According to rev-vdW-DF2, the band of the antisymmetric Al-N stretch of NH bonded to three Al (one mode per cell) at the reacting site after the step N-H* + HfCl4 → N-HfCl3* + HCl on NH2/H-terminated AlN(10-10) (one NH2 on each surface Al, one H on each surface N) (0.9 nm² cell) (remark: not checked against measurements; the product may have lower forms; less sure, as it couples to atoms that were held) has an IR band intensity per simulation cell (electric field along the surface normal) of 0.2 km/mol.
At the r2SCAN+rVV10 level, the band of the C-Si stretch of SiH3 bonded to C (mixed with the symmetric Si-C stretch of C bonded to four Si; one mode per cell) at the reacting site after the step Si2H6(g) → SiH3* + SiH3* (at the two atoms of one dimer (bare Si and bare C)) on otherwise H-passivated Si(001)-(2×1) surface (2.4 nm² cell) (remark: not checked against measurements; the product may have lower forms) shows an IR band intensity per simulation cell (electric field along the surface normal) of 19 km/mol.
According to r2SCAN+rVV10, the band of the C-C stretch of CH bonded to two C and Ru (mixed with the bend of CH bonded to two C and Ru; the higher in wavenumber of 2 such; 2 modes per cell) at the reacting site after the step RuCp2 → Ru(C5H5)* + C5H5* on bare Al(111) (1.1 nm² cell) (remark: not checked against measurements; the product may have lower forms) has an IR band intensity per simulation cell (electric field along the surface normal) of 0.2 km/mol.
According to rev-vdW-DF2, the band of the symmetric Mo-C stretch of CH3 bonded to three Mo (one mode per cell) at the reacting site after the step NMe2* → NMe* + CH3* (earlier: NMe2 is adsorbed alone) on adsorbate-free Mo(110) (1.1 nm² cell) (remark: not checked against measurements; the product may have lower forms) has an IR band intensity per simulation cell (electric field along the surface normal) of 0.1 km/mol.
At the r2SCAN+rVV10 level, the band of the bend of OH bonded to Si (mixed with the Si-O stretch of OH bonded to Si; motion of the slab's own bonds; 5 modes per cell) at the reacting site after the step Sn-O-H* + HfCl4 → Sn-O-HfCl3* + HCl (earlier: SnCl4 binds at O-H and loses Cl as HCl, then H2O replaces the grafted group's Cl with OH, releasing HCl (three times)) on α-cristobalite SiO2(101) surface with 4.9 single silanol groups per nm² (1.6 nm² cell) (remark: not checked against measurements; the product may have lower forms) shows an IR band intensity per simulation cell (electric field along the surface normal) of 240 km/mol.
According to rev-vdW-DF2, the band of the in-plane vibration of H bonded to three Ru (the lower in wavenumber of 2 such; 2 modes per cell) at the reacting site after the step SiH2* → SiH* + H* (earlier: SiH4 dissociates at its bond to H, then the fragment gives H to the face) on adsorbate-free Ru(0001) (1.0 nm² cell) (remark: not checked against measurements; one H had left the Si atom beforehand, which the equation doesn't show; the product may have lower forms) has an IR band intensity per simulation cell (electric field along the surface normal) of 0.0 km/mol.
At the PBEsol level, the band of the O-H stretch of OH bonded to Hf and Zr (one mode per cell) at the reacting site after the step O-HfCl3* + H2O → O-HfCl2(OH)* + HCl (earlier: HfCl4 binds at O-H and loses Cl as HCl) on hydroxylated m-ZrO2(-111) with 4.5 bridging OH/nm² (1.3 nm² cell) (remark: not checked against measurements; the product may have lower forms) shows an IR band intensity per simulation cell (electric field along the surface normal) of 1.7 km/mol.
At the r2SCAN+rVV10 level, the band of the antisymmetric deformation of CH3 bonded to C (2 modes per cell) at the reacting site after the step EtSH → SEt* + H* (EtSH dissociates at a bond to H) on bare W(110) (1.1 nm² cell) (remark: not checked against measurements; the product may have lower forms) shows an IR band intensity per simulation cell (electric field along the surface normal) of 3.4 km/mol.
At the rev-vdW-DF2 level, the band of the bend of NH bonded to two Si (2 modes per cell) at the reacting site before the step N-H* + SiCl4 → N-SiCl3* + HCl on β-Si3N4(0001) with 6.0 NH2/nm² and 6.0 NH/nm² (1.5 nm² cell) (remark: not checked against measurements) shows an IR band intensity per simulation cell (electric field along the surface normal) of 18 km/mol.
At the PBEsol level, the band of the antisymmetric deformation of GeH3 bonded to Si (2 modes per cell) at the reacting site after the step GeH4(g) → GeH3* + H* (at the two atoms of one dimer (bare Si and bare Si)) on clean 2×1-reconstructed Si0.25Ge0.75(001) surface (2.5 nm² cell) (remark: not checked against measurements; the product may have lower forms) shows an IR band intensity per simulation cell (electric field along the surface normal) of 1.3 km/mol.
According to r2SCAN+rVV10, the band of the symmetric Si-C stretch of CH3 bonded to Si (one mode per cell) at the reacting site after the step S-H* + SiMe3(NMe2) → S-SiMe3* + HNMe2 on fully passivated Ge(100)-2×1 with one SH on each dimer atom along one side of the row and one H on each along the other (1.3 nm² cell) (remark: not checked against measurements; the product may have lower forms) has an IR band intensity per simulation cell (electric field along the surface normal) of 8.9 km/mol.
According to PBEsol, the band of the antisymmetric deformation of CH3 bonded to N (mixed with the umbrella of CH3 bonded to N; the higher in wavenumber of 2 such; 16 modes per cell) at the reacting site after the step Ti(NMe2)4 → Ti(NMe2)3* + NMe2* on adsorbate-free Ir(111) (1.0 nm² cell) (remark: not checked against measurements; the product may have lower forms) has an IR band intensity per simulation cell (electric field along the surface normal) of 14 km/mol.
According to PBEsol, the band of the C-H stretch of CH2 bonded to two C (the lower in wavenumber of 2 such; one mode per cell) at the reacting site after the step Ru(chd)(CO)3 → Ru(chd)(CO)2* + CO (chd = 1,3-cyclohexadiene) on hydroxylated α-Al2O3(0001) slab bearing 15.3 bridging OH per square nanometer of surface (1.4 nm² cell) (remark: not checked against measurements; the product may have lower forms) has an IR band intensity per simulation cell (electric field along the surface normal) of 2.3 km/mol.
According to PBEsol, the band of the C-H stretch of CH3 bonded to N (the higher in wavenumber of 2 such; one mode per cell) at the reacting site after the step SiMe2(NMe2)2 → SiMe2(NMe2)* + NMe2* on bare monoclinic HfO2(-111) (1.3 nm² cell) (remark: not checked against measurements; the product may have lower forms) has an IR band intensity per simulation cell (electric field along the surface normal) of 1.3 km/mol.
At the PBEsol level, the band of the bend of OH bonded to Ga and In (the lower in wavenumber of 2 such; one mode per cell) at the reacting site after the step O-H* + HfCl4 → O-HfCl3* + HCl on amorphous InGaZnO4 with 6.9 OH/nm² (1.2 nm² cell) (remark: not checked against measurements; one small patch, and a learned potential made the glass; the product may have lower forms; rough, from few k-points) shows an infrared intensity per cell, sum of the two in-plane polarizations of 100 km/mol.